First-principles data

Crystal  System  Method  Remark  Reaction energy (from the separated reactants to the adsorbed products) [eV]
bare Cu(111)  reaction RuO4 → RuO4* (between the inhibitors) at a full inhibitor layer of octylphosphonic acid (bound by OctPO3H2 → PC8H18O3* + ½ H2; 5.4 per nm²), less one molecule per cell,, 1.48 nm² cell  rev-vdW-DF2//r2SCAN+rVV10  not checked against measurements; the inhibitors move aside, over an unknown barrier; the reference layer relaxed to a lower form  -1.59